Simulation summary

Calculations on TiNbRu3Al intermetallic in Amm2 with SCAN (remark: doubtful: it includes the strain energy of another functional's geometry) yield a formation energy per atom of -0.82 eV atom⁻¹.
Calculations on ordered Mg0.5Zn0.5S0.25Se0.75 in R3m with r²SCAN yield a lowest zone-centre optic mode frequency (negative when imaginary) of 42.97 cm-1.